{"compound": "Ta₄N₅", "space_group": "I4/m, #87", "method": "MS1", "remark": "doubtful: it includes the strain energy of another functional's geometry", "formation energy from the elements [eV/atom]": -1.01}
{"compound": "Bi4Si3O12", "space_group": "I-43d", "method": "TM", "remark": "doubtful: it includes the strain energy of another functional's geometry", "formation energy from the elements [eV/atom]": -2.12}
{"compound": "MgZn2SSe2", "space_group": "I-4m2", "method": "LDA", "remark": "doubtful: it includes the strain energy of another functional's geometry", "formation energy from the elements [eV/atom]": -0.89}
{"compound": "Ca₃Mg₄Y₂", "space_group": "P3̄m1, #164", "method": "PBEsol", "formation energy from the elements [eV/atom]": -0.02}
{"compound": "VIr₂Zn", "space_group": "P4/mmm, #123", "method": "r2SCAN+SOC", "formation energy from the elements [eV/atom]": -0.45}
{"compound": "BaPtZnIn", "space_group": "R3m, #160", "method": "PBEsol", "formation energy from the elements [eV/atom]": -0.53}
{"compound": "ordered Ta₀.₆₂₅Nb₀.₃₇₅C", "space_group": "R3̄m, #166", "method": "PBEsol", "formation energy from the elements [eV/atom]": -0.67}
{"compound": "Ga₂Se₃ (gallium(III) selenide)", "space_group": "I4₁md, #109", "method": "PET-MAD-S 1.6 (machine-learned potential)", "formation energy from the elements [eV/atom]": -0.70, "expt.": "Ga2Se3 (phase not stated): formation enthalpy = -406 kJ/mol (298 K, emf cell)"}
{"compound": "ordered Ga₀.₂Al₀.₈As₀.₄Sb₀.₆", "space_group": "Cm, #8", "method": "r2SCAN+rVV10", "remark": "doubtful: it includes the strain energy of another functional's geometry", "formation energy from the elements [eV/atom]": -0.35}
{"compound": "ScZrAl", "space_group": "I4mm, #107", "method": "LDA", "remark": "doubtful: it includes the strain energy of another functional's geometry", "formation energy from the elements [eV/atom]": -0.30}
{"compound": "Ca2LaYGa4Ge4", "space_group": "C2/m", "method": "r2SCAN", "formation energy from the elements [eV/atom]": -0.67}
{"compound": "Sc3Zn2Ga", "space_group": "P4/mmm", "method": "r2SCAN+SOC", "formation energy from the elements [eV/atom]": -0.51}
{"compound": "YTaN₂O", "space_group": "Pnma, #62", "method": "PBEsol", "formation energy from the elements [eV/atom]": -2.05}
{"compound": "Ti₃TaIn₂", "space_group": "P4/mmm, #123", "method": "r2SCAN+SOC", "formation energy from the elements [eV/atom]": -0.20}
{"compound": "ZrNiBi", "space_group": "Cmcm, #63", "system": "2D sheet, 1L", "method": "r2SCAN+rVV10", "formation energy from the elements [eV/atom]": -0.35}
{"compound": "ZrPdIn₂", "space_group": "Cmcm, #63", "method": "MS1", "remark": "doubtful: it includes the strain energy of another functional's geometry", "formation energy from the elements [eV/atom]": -0.52}
{"compound": "ordered Ca₂NBr₀.₅I₀.₅", "space_group": "R3̄m, #166", "method": "r2SCAN", "formation energy from the elements [eV/atom]": -1.56}
{"compound": "SnZrBr6", "space_group": "C2/m", "method": "r2SCAN+D3(BJ)", "formation energy from the elements [eV/atom]": -1.49}
{"compound": "BaHfV₂O₈", "space_group": "P3̄m1, #164", "method": "MS-PBEl", "formation energy from the elements [eV/atom]": -2.86}
{"compound": "Sr₂Mg₂GaSn", "space_group": "Pmc2₁, #26", "method": "LAK", "remark": "doubtful: it includes the strain energy of another functional's geometry", "formation energy from the elements [eV/atom]": -0.41}
{"compound": "ordered Cd₀.₇₅Hg₀.₂₅Se₀.₅Te₀.₅", "space_group": "Amm2, #38", "method": "PET-OMat-S+D3(BJ) (machine-learned potential)", "formation energy from the elements [eV/atom]": -0.36}
{"compound": "Sr6GeN2", "space_group": "C2/m", "method": "r2SCAN", "formation energy from the elements [eV/atom]": -0.58}
{"compound": "ordered AgAl₀.₂₅Ga₀.₇₅Se₂", "space_group": "P1, #1", "method": "r2SCAN", "formation energy from the elements [eV/atom]": -0.59}
{"compound": "ordered Sb₂Se₀.₅Te₂.₅", "space_group": "Imm2, #44", "method": "PET-OMAD-S (machine-learned potential)", "formation energy from the elements [eV/atom]": -0.04}
{"compound": "ordered Sc₂Hf₀.₅Ti₀.₅NbGe₂", "space_group": "I4̄2m, #121", "method": "r2SCAN", "formation energy from the elements [eV/atom]": -0.75}
{"compound": "InAl₄N₂P₃", "space_group": "R3m, #160", "method": "SevenNet-l3i5 (machine-learned potential)", "formation energy from the elements [eV/atom]": -0.51}
{"compound": "Co₃Ni₄Cu", "space_group": "P4mm, #99", "method": "AM05", "remark": "doubtful: it includes the strain energy of another functional's geometry", "formation energy from the elements [eV/atom]": 0.03}
{"compound": "Ti₄Ni₇AgAl₄", "space_group": "P4̄3m, #215", "method": "r2SCAN+rVV10", "formation energy from the elements [eV/atom]": -0.54}
{"compound": "Sb₄O₂S₂TeSe", "space_group": "Cm, #8", "method": "SevenNet-0+D3(BJ) (machine-learned potential)", "formation energy from the elements [eV/atom]": -0.62}
{"compound": "ZnSnPSb", "space_group": "Cc, #9", "method": "r2SCAN", "formation energy from the elements [eV/atom]": -0.17}
{"compound": "Nb₄W₂C₅", "space_group": "C2, #5", "method": "r2SCAN+SOC", "remark": "doubtful: it includes the strain energy of another functional's geometry", "formation energy from the elements [eV/atom]": -0.45}
{"compound": "MnFeCo₃PtNi₂", "space_group": "P2/m, #10", "method": "AM05", "remark": "doubtful: it includes the strain energy of another functional's geometry", "formation energy from the elements [eV/atom]": -0.01}